Simulation summary

Q: What does LC-ωPBE-D3(BJ)/SMD//B3LYP-D4 give for H3PO4-assisted hydrolysis of the Ge–Ge bond in the germanium cluster model GeH2(GeH3)-GeH3 in aqueous solution (3 further explicit waters, etchant at 1 mol/L, direct path with no adduct) (remark: this method missed its lab check; the change with temperature is unreliable; ωB97M-V's barriers for Ge and SiGe are far above those from measured etch rates)?
A: The log10 of the Eyring rate per bond in s⁻¹ (80 °C, 1 mol/L of etchant) is -16.9 and the log10 of the Eyring rate per bond in s⁻¹ (160 °C, 1 mol/L of etchant) is -13.2.

Q: What does optB88-vdW//r2SCAN+rVV10 give for MoO2Cl2 adsorbed on a full inhibitor layer of ethanol (bound by EtOH → C2H5O* + ½ H2; 5.9 per nm²), less one molecule per cell, on clean (110) surface of molybdenum (1.54 nm² cell) (remark: not checked against measurements; the reference layer relaxed to a lower form)?
A: The molecular adsorption energy (negative if bound) is -3.86 eV.

Task: estimate the PBE0-D3(BJ)/SMD//B3LYP-D4 result for Si–Ge bond oxidation in SiH2(OH)-Ge(SiH3)3 (SiGe cluster model) by aqueous H2O2 (3 further explicit waters, etchant at 1 mol/L, multistep oxidation) (remark: this method missed its lab check).
Answer: Gibbs energy of the reactant complex relative to the separated reactants (25 °C) 17.5 kJ/mol, Gibbs energy of the first intermediate relative to the separated reactants (adduct, 25 °C) 72.3 kJ/mol, Gibbs energy of the second intermediate relative to the separated reactants (adduct, 25 °C) 39.5 kJ/mol, Gibbs energy of the third transition state relative to the separated reactants (Ge-O forms, Si-Ge breaks, O-O breaks and 2 H transfers, 25 °C) 77.9 kJ/mol and Gibbs energy of the product complex relative to the separated reactants (25 °C) -398.5 kJ/mol

Task: estimate the LAK on r2SCAN geometries result for an O atom (bonded to 1 Ga and 2 Zn; 3.99 Å from the defect) at an O vacancy (charge 0; the missing O was bonded to 1 In, 2 Ga and 1 Zn; nearest metals Ga at 1.5 Å, Ga at 1.7 Å, Zn at 2.2 Å, In at 2.4 Å and Ga at 3.5 Å) in amorphous InGaZnO4 (remark: such values missed their lab check; a learned potential made the glass).
Answer: quadrupole coupling C_Q of ¹⁷O -4.17 MHz

Task: estimate the r2SCAN ΔSCF on r2SCAN+rVV10 geometries result for an F atom (in F5Mo; bonded to Mo, and to Ir of the surface; one of 2 alike) of the adsorbed product of the step MoF6 → MoF5* + F* on pristine iridium (111) substrate (coverage 0.98 per nm²) (remark: its lab check passed, but had no case like this; the product may have lower forms).
Answer: core-level F 1s binding energy (from the Fermi level, calibrated to one measured line) 683.00 eV

Task: estimate the a collision-limit estimate on r2SCAN-D4//PBE0-D3(BJ) result for the gas-phase reaction BH3(OH2) → BH3 + H2O (remark: not checked against measurements).
Answer: log10 of an upper bound on the high-pressure rate constant in s⁻¹ (200 °C) 10.1, log10 of an upper bound on the high-pressure rate constant in s⁻¹ (300 °C) 11.2 and log10 of an upper bound on the high-pressure rate constant in s⁻¹ (400 °C) 12.0

Q: What does r2SCAN molecular dynamics give for the recoil ejection of F from the surface of amorphous HfO2 with 6.7 OH per nm², then modified (OH replaced by F: 0.8 per nm²) (kick along the outward normal to the F atom, which has 1 F-Hf bond to the surface and is outermost, 1.19 nm² cell at 0 K, one trajectory after a recoil of 8.367 eV) (remark: the fragment may still share charge with the slab where its flight was stopped; a learned potential made the glass)?
A: The magnetic moment within the F's atomic spheres (at 5.97 fs) is 0.00 μB, the magnetic moment within the F's atomic spheres (at 12.51 fs) is 0.00 μB, the magnetic moment within the F's atomic spheres (at 18.52 fs) is 0.00 μB, the magnetic moment within the F's atomic spheres (at 26.44 fs) is 0.00 μB, the magnetic moment within the F's atomic spheres (at 35.11 fs) is 0.00 μB and the magnetic moment within the F's atomic spheres (at 42.61 fs) is 0.00 μB.

Task: estimate the LC-ωPBE-D3(BJ)/SMD//B3LYP-D4 result for the reaction of Si(OH)3–OSiH3 (model compound for SiO2) with H3PO4 and the H3O⁺ ion that cleaves the Si–O linkage in water (3 further explicit waters, etchant at 1 mol/L, its parts already together, associative path) (remark: this method missed its lab check; the change with temperature is unreliable; a lower path may exist).
Answer: log10 of the Eyring rate per bond in s⁻¹ (80 °C, 1 mol/L of preassociated etchant) 1.7 and log10 of the Eyring rate per bond in s⁻¹ (160 °C, 1 mol/L of preassociated etchant) 1.8

Task: estimate the CCSD(T)//PBE0-D3(BJ) result for the gas-phase reaction Y(iPr)3 → YH(iPr)2 + propene (remark: not checked against measurements; the saddle lies below the separated products).
Answer: activation enthalpy at 298 K (one step) 56.4 kJ/mol

Q: What does harmonic transition-state theory on rev-vdW-DF2 give for the SiCl3I* → SiCl2I* + Cl* step on ruthenium/silicon-terminated CsCl-type RuSi(110) (remark: this method missed its lab check on barriers; only an estimate, as no saddle converged)?
A: The log10 of the forward rate constant in s⁻¹ (200 °C) is 11.6, the log10 of the forward rate constant in s⁻¹ (300 °C) is 11.9, the log10 of the forward rate constant in s⁻¹ (400 °C) is 12.0, the log10 of the backward rate constant in s⁻¹ (300 °C, per site at unit coverages) is 1.1 and the log10 of the reaction probability per collision from the gas (300 °C) is 0.0.

Task: estimate the TASK result for Si on C's site near the interface of SiO2 on the polar faces of 4H-SiC (0.4 Å into the 4H-SiC from interface 2, the C face, (000-1), of 4H-SiC against SiO2, at a site bonded to 4 Si) (remark: one site in one model; the same calculation in HSE06 missed its lab check).
Answer: transition level above valence band of 4H-SiC (+1/0) 0.20 eV

Task: estimate the optB88-vdW//rev-vdW-DF2 result for the reaction Co(iPr-dad)2(g) + Al(CH3)3(g) → CoAl(s) + 5 CH3CCH(g) + 4 HCN(g) + 17/2 H2(g) (iPr-dad: 1,4-diisopropyl-1,4-diazabutadiene) (remark: this method missed its lab check, putting depositions too far uphill).
Answer: electronic reaction energy 17.56 eV, reaction free energy with each gas at 1 bar (200 °C) 4.43 eV, reaction free energy with each gas at 1 bar (300 °C) 2.19 eV and reaction free energy with each gas at 1 bar (400 °C) -0.06 eV

Q: What does a collision-limit estimate on PBE0-D3(BJ) give for the gas-phase reaction Pd(triaz)2 → Pd(triaz) + triaz (triaz: 1,3-diisopropyltriazenido) (remark: not checked against measurements)?
A: The log10 of an upper bound on the high-pressure rate constant in s⁻¹ (200 °C) is -11.3, the log10 of an upper bound on the high-pressure rate constant in s⁻¹ (300 °C) is -5.5 and the log10 of an upper bound on the high-pressure rate constant in s⁻¹ (400 °C) is -1.3.

Task: estimate the HSE06 result for interstitial Cu (Cu_{i}) in corundum (Al2O3) (charge +2, spin 1/2, about Ci symmetry, nucleus: Al with 6 O at 1.82 to 2.08 Å, 2.84 Å from the atom with the most spin, mean of 2 alike) (remark: the isotropic part lacks core polarization).
Answer: isotropic ²⁷Al hyperfine coupling a -1.95 MHz and axial ²⁷Al hyperfine coupling b (A∥ = a + 2b) 0.69 MHz

Task: estimate the rev-vdW-DF2 result for a 4-atom Au cluster on bare wurtzite ZnO(10-10) (unreacted with the surface) (remark: the same calculation in r2SCAN+rVV10 missed its lab check; a larger cell may hold a lower, longer shape).
Answer: energy of the heaped or upright form less the flat-lying form 0.08 eV

Q: What does transition-state theory on RPBE with r2SCAN+rVV10's prefactor give for a lone molybdenum adatom on a pseudomorphic Au monolayer film on W(110) (remark: not checked against measurements; the added element's arrangement is assumed; the prefactor is assumed, and may be tenfold off)?
A: The rate per path of exchange with a surface atom (25 °C) is 3.5e+07 s⁻¹, the rate per path of exchange with a surface atom (100 °C) is 3.2e+08 s⁻¹, the rate per path of exchange with a surface atom (250 °C) is 3.9e+09 s⁻¹ and the rate per path of exchange with a surface atom (400 °C) is 1.6e+10 s⁻¹.

Q: What does PBE0-D3(BJ)//ωB97X-D3(BJ) give for the gas-phase dissociative ionization e⁻ + ZrCp(NH2)3 → ZrCp(NH2)2 + NH2⁺ + 2 e⁻ (remark: not checked against measurements)?
A: The thermochemical threshold energy at 0 K is 14.99 eV.

Task: estimate the ωB97M-V//PBE0-D3(BJ) result for the gas-phase reaction Si(nBu)Cl3 → SiHCl3 + C4H8 (C4H8: 1-butene) (remark: not checked against measurements).
Answer: reaction enthalpy at 298 K 141.4 kJ/mol, Gibbs energy of reaction at 298 K and 1 bar 92 kJ/mol, Gibbs energy of reaction at 500 K and 1 bar 55 kJ/mol and Gibbs energy of reaction at 700 K and 1 bar 18 kJ/mol

Task: estimate the ωB97M-V/SMD//B3LYP-D4 result for the cleavage of the Al–O bond by aqueous Cl⁻ in the Al(OH)2(H2O)-OAl(OH)2(H2O) cluster model of Al2O3 (3 further explicit waters, etchant at 1 mol/L, a path on which the metal first binds the new group) (remark: this method missed its lab check; the change with temperature is unreliable; the metal has fewer neighbors than in many solids, so may react far more easily than its film; the metal may hold too few waters; ωB97M-V's barriers on metals are below measured ones; forms with a further bridge, which can be much lower, were left out).
Answer: Gibbs energy barrier at 80 °C (largest rise from the reactants or any minimum reached first) 47.1 kJ/mol and log10 of the Eyring rate per bond in s⁻¹ (80 °C, 1 mol/L of etchant) 5.9

Q: What does PBEsol + Boltzmann transport with a constant mean free path give for δ-Ni5Ga3 (r2SCAN structure, axes c < a < b) (remark: not checked against measurements)?
A: The transverse orbital magnetoresistance Δρ/ρ (averaged over three axes, with field times mean free path at 100 T nm) is 1.3 %, the transverse orbital magnetoresistance Δρ/ρ (averaged over three axes, with field times mean free path at 1000 T nm) is 31 %, the longitudinal orbital magnetoresistance Δρ/ρ (averaged over three axes, with field times mean free path at 100 T nm) is 0.51 % and the longitudinal orbital magnetoresistance Δρ/ρ (averaged over three axes, with field times mean free path at 1000 T nm) is 13 %.

Q: What does r2SCAN give for an O atom (bonded to 1 In, 1 Ga and 1 Zn; 3.05 Å from the defect) at an O vacancy (charge 0; the missing O was bonded to 1 In and 2 Ga; nearest metals Ga at 1.6 Å, Ga at 1.6 Å, In at 2.1 Å, Zn at 3.2 Å and In at 3.2 Å) in amorphous oxide with a metal composition of In:Ga:Zn = 2:1:1 (remark: such values missed their lab check; a learned potential made the glass)?
A: The quadrupole coupling C_Q of ¹⁷O is 5.75 MHz and the field-gradient asymmetry η is 0.54.

Q: What does r2SCAN+rVV10 on rescaled rev-vdW-DF2 geometries give for subsurface interstitial O under the Si-terminated Mo3Si(110) surface (the most weakly bound atom of an adsorbed layer of 4.4 O atoms/nm² (3 per cell), with the others left on the surface, most stable site 2.15 to 4.3 Å deep) (remark: the same calculation in rev-vdW-DF2 missed its lab check on pure metals)?
A: The energy relative to O on the surface is 3.45 eV.

Task: estimate the ωB97M-V//ωB97X-D3(BJ) result for the gas-phase dissociation SiH2F(NsBu2)⁺ → SiH2(NsBu2)⁺ + F (remark: not checked against measurements).
Answer: dissociation energy at 0 K 4.58 eV

Task: estimate the r2SCAN+rVV10 result for the band of the Mo-Cl stretch of Cl bonded to Mo (mixed with the wag of NH2 bonded to Si; 2 modes per cell) at the reacting site after the step N-H* + MoO2Cl2 → N-MoO2Cl* + HCl on silicon (100)-(2×1) surface with one NH2 group and one hydrogen atom per dimer and the groups lined up on one side of the row (1.2 nm² cell) (remark: the product may have lower forms).
Answer: harmonic wavenumber (intensity-weighted mean) 420 cm-1

Q: What does HSE06 give for an O monovacancy (V_{O}) in monoclinic ZrO2 (in its lowest form at each charge) (remark: the supercell may bias an open shell's anisotropy; not checked against measurements)?
A: The transition level above the valence band top at a hydrostatic volume change of -1.5% (+2/+1) is 3.645 eV, the transition level above the valence band top at a hydrostatic volume change of +1.5% (+2/+1) is 3.718 eV, the transition level above the valence band top at -2% biaxial strain in the (001) plane (+2/+1) is 3.740 eV, the transition level above the valence band top at +2% biaxial strain in the (001) plane (+2/+1) is 3.691 eV, the transition level above the valence band top at -1% strain under uniaxial stress along [100] (+2/+1) is 3.685 eV and the transition level above the valence band top at +1% strain under uniaxial stress along [100] (+2/+1) is 3.667 eV.

Q: What does ωB97X-D3(BJ) give for gaseous tBuBr (name: tert-butyl bromide)?
A: The zero-point energy is 3.342 eV.

Q: What does PBEsol Born charges give for the cell's unreacted O-H bonds (4, held in place) around the step Hf-O-H* + SiCl4 → Hf-O-SiCl3* + HCl (earlier: HfCl4 binds at O-H and loses Cl as HCl, then H2O replaces the grafted group's Cl with OH, releasing HCl (three times)) on (101)-oriented alpha-cristobalite SiO2 with 4.9 Q3 Si-OH surface sites per nm² (1.6 nm² cell) (remark: not checked against measurements; the product may have lower forms; rough, from few k-points)?
A: The summed infrared intensity of their stretches (after the step, field normal to the surface) is 34 km/mol.

Task: estimate the r2SCAN+rVV10//rev-vdW-DF2 result for SiCl2N(C(CH3)(NCH3))(CH3)_ads → SiClN(C(CH3)(NCH3))(CH3)_ads + Cl_ads on IrSi(011) (Si termination, b < a < c) (remark: the same calculation in rev-vdW-DF2 missed its lab check).
Answer: activation barrier from the adsorbed reactant 0.06 eV

Q: What does r2SCAN+rVV10 give for the reaction Si-O + H2O → Si-OH + H-O of one molecule with one Si-O bond in organosilicate glass (SiCOH) with CH3/Si = 1/3 (Si30C10O55H30 model) (at one 1.62 Å bond picked for a low transition state, with the attacked Si bonded to 4 O, and the leaving O to 2 Si at an angle of 122° to the bond, in the product) (remark: the glass is a bond-switching model)?
A: The distance from the attacked Si to the leaving O is 3.26 Å, the distance from the attacked Si to the molecule's O is 1.60 Å, the distance from the molecule's O to the transferred H is 3.17 Å and the distance from the leaving O to the transferred H is 0.97 Å.

Task: estimate the HSE06-D3(BJ)//r2SCAN+rVV10 result for (ethylcyclopentadienyl)(pyrrolyl)ruthenium adsorbed on a-TiO2 (4.1 OH/nm²) (1.46 nm² cell) (remark: not checked against measurements; one patch of a glass that a learned potential made).
Answer: molecular adsorption energy (negative if bound) -1.91 eV

Q: What does transition-state theory on r2SCAN+rVV10 give for tricarbonyl(1,3-cyclohexadiene)ruthenium adsorbed on a full inhibitor layer of pyridine (bound by pyridine → pyridine*; 2.5 per nm²), less one molecule per cell, on clean (0001) surface of ruthenium (1.57 nm² cell, gas at 10 Pa) (remark: not checked against measurements; with estimated vibrations)?
A: The log10 of the equilibrium fractional coverage by the intact molecule, ignoring reactions (250 °C) is 0.0.

Task: estimate the HSE06 result for Lu3NiGa5 (space group P-62m) (r2SCAN structure).
Answer: mean Fermi velocity 6.08 ×10⁵ m/s